Simulation summary

formula & space group & system & functional & remark & result \\
\hline
otherwise H-saturated Si(001)(2×1) & - & reaction SiH3* → SiH* + H2(g) (elimination from an adsorbed fragment; the group's H leaves with one of its own H atoms) at the two atoms of one dimer (Si-SiH3 and Si-H), in-plane supercell area 2.36 nm² & ωB97M-V//r²SCAN+rVV10 with a CCSD(T) cluster correction & not checked against measurements & kinetic barrier, largest minimum-to-TS energy rise 2.29 eV; reverse activation energy, taken as the largest rise from a minimum to a saddle point 0.17 eV \\
Ge-Ge bond oxidation by aqueous H$_2$SO$_5$ in wet etching of germanium (modeled as a GeH(GeH$_3$)(OH)-GeH$_3$ cluster) & - & extra explicit H2O: 3, etchant: 1 M and preassociated, oxidation: multistep & ωB97M-V/C-PCM//B3LYP-D4 & this method missed its lab check; in ωB97M-V/SMD it lies below a neighboring minimum, so is no barrier from that side & G(TS2) − G(separated reactants) for H transfer at 25 °C 23.8 kJ/mol \\
α-cristobalite SiO2(101) with 4.9 single silanols per nm² & - & band of the antisymmetric Si-O stretch of O bonded to Ru and two Si (one mode per cell) at the reacting site after the step O-Ru(C5H5)* + H2O → O-Ru(OH)* + CpH (earlier: RuCp2 binds at O-H and loses Cp as CpH), 1.6 nm² cell & PBEsol & such values missed their lab check in r2SCAN+rVV10; the product may have lower forms & harmonic frequency ω 995 1/cm \\
•C≡Si3 defect near the interface of SiO$_2$ on polar-face 4H-SiC in model 4 & - & 0.9 Å into the 4H-SiC from its (000-1) carbon-face interface with SiO$_2$ (interface 2) & r²SCAN & one site in one model; the same calculation in HSE06 failed its lab check & trap energy E$_T$ − E$_V$ for the 0/-1 transition, with E$_V$ of 4H-SiC 1.37 eV \\
reaction Si(OH)$_3$-OH + H2O (Si–O cleavage, aq) & - & in neat water with 2 additional explicit waters, associative route & LC-ωPBE-D3(BJ)/SMD//B3LYP-D4 & this method missed its lab check; in ωB97M-V/SMD it lies below a neighboring minimum, so is no barrier from that side & ΔG$_{TS1}$ vs. isolated reactants (Si–O bond making plus 2 H transfers, T = 25 °C) 93.7 kJ/mol; free energy of the second transition state (Si–O bond breaking and 2 hydrogen transfers) with respect to the isolated reactants at 25 °C 94.2 kJ/mol \\
hydroxylated monoclinic HfO$_2$ (-111) facet with 2.3 terminal OH and 2.3 μ-OH groups per nm² & - & Cl atom (in Cl2P; bonded to P) of reacted PCl3 (split into Cl2P (on Hf and O) and Cl (on Hf)), coverage = 0.76/nm2 & r²SCAN ΔSCF on r²SCAN+rVV10 geometries & its lab check passed, but had no case like this; other products may be lower & Cl 2p3/2 BE (vs. E$_{vac}$ of the adsorbate-free surface, one-point calibration to experiment) 204.36 eV \\
aqueous conversion of [Fe(C2O4)(OH)(H2O)3]⁻ (octahedral, quintet, ligand bound by 2 carboxyl O) to [Fe(C2O4)(OH)(H2O)]⁻ (tetrahedral, quintet, ligand bound by 2 carboxyl O) & - & balanced by liquid water; ligand, in any protonation state: oxalate & LC-ωPBE-D3(BJ)/SMD//B3LYP-D4 with no outer waters & not checked against measurements & ΔG° at 25 °C -1.8 kJ/mol \\
reaction Ru(CH2CHCHCH2)(PhEt)* → Ru(PhEt)* + CH2CHCHCH2* on Ru(0001) precovered with 7.5 H per nm² & - & 1.59 nm² cell, PhEt: ethylbenzene & RPBE//rev-vdW-DF2 & a bond is so stretched that an adsorbate may be little more than its pieces; the barrier may be far too high, as the path may not begin at the reactant's lowest pose; DFT didn't follow the whole path & activation barrier relative to the adsorbed reactant 1.42 eV \\
3C-SiC & F-43m, no. 216 & Al dopant on a Si site complexed with an Al dopant on a Si site, ground-state configuration in each charge state & r²SCAN & the pair may not be bound; not checked against measurements & relaxation volume for q = -2, E$_F$ at the VBM 7.7 Å3; relaxation volume in charge state -2 with the Fermi level at the conduction band minimum 8.6 Å3; lower bound over defect orientations of the formation energy change per unit tensile biaxial strain in the (001) plane, charge -2, Fermi level at VBM -152 meV/%; (dE_f/dε_∥)_max over orientations, (001) biaxial strain, tension positive, q = -2, E$_F$ = E$_{VBM}$ -140 meV/%; dE_f/dε for uniaxial stress ∥ [110] (ε > 0 in tension, q = -2, E$_F$ = E$_{VBM}$, min. over orientations) -81 meV/%; strain coefficient of the formation energy (tension positive) for uniaxial loading along [110] with free lateral relaxation, most positive over orientations, charge -2, Fermi level at E$_V$ -70 meV/% \\
amorphous mixed oxide of indium, gallium and zinc in the atomic proportions 1:1:4 & - & In atom (with a share of the trapped electrons; neighbours O at 2.15, 2.23, 2.29 and 2.31 Å; nearest metal Zn at 2.72 Å; 1.51 Å from the defect) at an O vacancy (charge 0; the missing O was bonded to 2 In and 2 Zn; nearest metals In at 1.5 Å, Zn at 1.8 Å, Zn at 2.2 Å, Ga at 3.0 Å and In at 3.1 Å) & r²SCAN & such values missed their lab check, which had only other elements; a learned potential made the glass & ¹¹⁵In NMR quadrupolar coupling parameter C_Q -239 MHz; quadrupolar asymmetry 0.60 \\
the reaction Ir(acac)3* + O* → Ir(CH3C(O)CHC(CH2)O)(acac)2* + OH* on Ir(100) & - & acac: acetylacetonate & rev-vdW-DF2 & this method missed its lab check; the barrier may be too low, as DFT didn't follow the whole path & E$_{TS}$ − E$_{IS}$, with the reactants adsorbed separately as the initial state 0.77 eV \\
θ-TaN(0001), with a full layer of NH in the places of the next N & - & reaction N-Ta(NtBu)(NEt2)2* + NH2 → N-Ta(NtBu)(NEt2)(NEtCHMe)* + NH3 (hydrogen abstraction by a radical; following N-H* + Ta(NtBu)(NEt2)3 → N-Ta(NtBu)(NEt2)2* + HNEt2; the grafted Ta is bonded to one N of the surface), 0.89 nm² cell & r²SCAN+rVV10 & - & zero-point vibrational contribution to the activation energy out of the adsorbed precursor state -0.04 eV \\
substitutional Mg on Al sites at the Σ5 (310)[001] STGB in L1₂ Al$_3$Sc & - & 0.95 solute atoms/nm² & PBEsol & not checked against measurements & most-stable-site segregation energy, bulk Al$_3$Sc same-site reference, negative when bound -0.32 eV \\
all-amorphous HfO$_2$-on-Al$_2$O$_3$ stack & - & O atom (bonded to 4 Hf at 2.13 to 2.30 Å; 3.4 Å from the defect's centre; 1.4 Å into the amorphous HfO2 from the interface) at interstitial H (charge +1; 1.9 Å into the amorphous HfO2 from the interface) in a stack & PBEsol ΔSCF on HSE06 geometries & atoms' shifts narrowly missed their lab check; one small model of the interface; includes a wider rearrangement of the stack & O 1s binding energy shift relative to the average inside the defect-free amorphous HfO$_2$ 0.84 eV; O 1s ΔBE (initial-state part, ref. mean BE inside a-HfO$_2$ without the defect) 0.76 eV; total minus initial-state O 1s BE shift, both measured from the mean line inside the amorphous HfO$_2$ with the defect absent 0.08 eV \\
outward diffusion of O at the Si-terminated C49-TiSi$_2$(021) surface & - & axes a < c < b, the most weakly bound atom of an adsorbed layer of 4.9 O atoms/nm² (4 per cell), with the others left on the surface, from its most stable site 2.37 to 4.73 Å deep to that up to 2.37 Å deep & r²SCAN+rVV10 + harmonic transition-state theory on rescaled rev-vdW-DF2 geometries and vibrations & not checked against measurements; the real surface would probably be partly covered by its own adatoms & decimal logarithm of the rate constant k in reciprocal seconds at 200 °C 6.3; decimal logarithm of the rate constant k in reciprocal seconds at 300 °C 7.5; decimal logarithm of the rate constant k in reciprocal seconds at 400 °C 8.3 \\
bixbyite In$_2$O$_3$ & Ia-3, no. 206 & Au dopant on an In site, charge +1, spin 1/2, on the In site with 6 O at a mean 2.18 Å, about Ci symmetry, nucleus: Au with 6 O at 2.03 to 2.27 Å, part of the defect and with the most spin & HSE06 & transition-metal guests' couplings missed their lab check; this charge is never the stable one; the orbital term is left out, and may be large & ¹⁹⁷Au isotropic hyperfine coupling constant -43.7 MHz; ¹⁹⁷Au anisotropic hyperfine coupling b (A$_∥$ = a + 2b) 16.6 MHz \\
SiCl(CH$_3$)$_3$* fragmentation step giving SiCl(CH$_3$)$_2$* + CH$_3$* on an Cu(111) slab & - & - & optB88-vdW//rev-vdW-DF2 & the same calculation in rev-vdW-DF2 missed its lab check; a lower path, on which other bonds change too, may exist; only an estimate, as no saddle converged & activation barrier relative to the adsorbed reactant 1.56 eV; TS energy vs. gas-phase reactant 1.00 eV \\
amorphous mixed oxide of indium, gallium and zinc in the atomic proportions 3:1:2 & - & O atom (bonded to 3 In and 1 Ga; 3.32 Å from the defect) at interstitial H (charge +1; as a hydroxyl; nearest metals Zn at 2.5 Å, In at 2.5 Å, In at 2.8 Å, In at 2.9 Å and Ga at 2.9 Å) & r²SCAN & not checked against measurements; a learned potential made the glass; without the cell's charged background, about 0.2 eV higher per unit of positive charge; with the core hole its sign may differ & initial-state O 1s core-level binding energy shift relative to the O average in the defect-free film 0.80 eV; initial-state O 1s core-level binding energy shift relative to the same atom in the defect-free structure 0.11 eV \\
RuAl & Pm-3m, no. 221 & Ca diffusion via vacancies, substitutional on the Al site, paired with V_Al & PBEsol on r²SCAN geometries & not checked against measurements; the vacancy wasn't relaxed in its final electronic state; in the lowest pair an atom of Ru has filled the Al vacancy and left its own site empty & solute–vacancy binding enthalpy at 0 K (positive when the pair is bound) 0.69 eV \\
diffusion of the interstitial O along the Σ5 (210)[001] symmetric tilt grain boundary in fluorite NiSi2 & - & - & RPBE & not checked against measurements; some host atoms leave their sites in the lowest form & barrier height for diffusive migration along [001] 1.55 eV; barrier height for diffusive migration along [1-20] 1.55 eV; migration barrier along the easiest direction, referenced to bulk 0.71 eV; migration barrier in the easiest direction minus the bulk's, plus the segregation energy -1.07 eV \\
entrance-channel complex of the gas-phase RhH(PF$_3$)$_4$ + NH$_2$ → Rh(PF$_3$)$_4$ + NH$_3$ abstraction & - & spin-1/2 state & ωB97X-D3(BJ) & - & rhodium–hydrogen distance for the bond that the reaction cleaves 1.58 Å; Mayer bond order of the Rh–H bond broken in the reaction 0.79; N-H internuclear distance for the bond formed in going from reactants to products 3.07 Å; Mayer bond order of the N–H bond formed in the reaction 0.00 \\
O vacancy with added Cl near the amorphous HfO$_2$/amorphous SiO$_2$ interface & - & in the amorphous HfO$_2$, 2.7 Å away from interface 1 & TASK & one site in one model; one charge is only metastable; the glass itself may hold the carrier; involves a charge at which the stack's own anions bond to each other; the same calculation in HSE06 missed its lab check & trap energy E$_T$ − E$_V$ for the +3/+2 transition, with respect to the a-HfO$_2$ valence band -0.18 eV; trap energy E$_T$ − E$_V$ for the +3/+1 transition, with respect to the a-HfO$_2$ valence band -0.20 eV \\
CdF$_2$ bulk & Fm-3m & etch reaction CdF2(s) + 2 HCOOH(g) → Cd(HCOO)2(g) + 2 HF(g) & rev-vdW-DF2//r²SCAN+rVV10 & only r2SCAN+rVV10 has a lab check's verdict & ΔE$_{rxn}$ per atom removed (overall reaction) 1.84 eV \\
zinc-blende GaP & F-43m & Te on P's site next to interstitial H, charge 0, atom: P with 4 Ga at 2.34 to 2.36 Å, 2.9 Å from the defect & PBEsol ΔSCF on r²SCAN geometries & such values missed their lab check, which had only other elements; one k-point can split like atoms by about 0.3 eV & ΔE$_B$(P 2p) relative to the perfect crystal -0.16 eV \\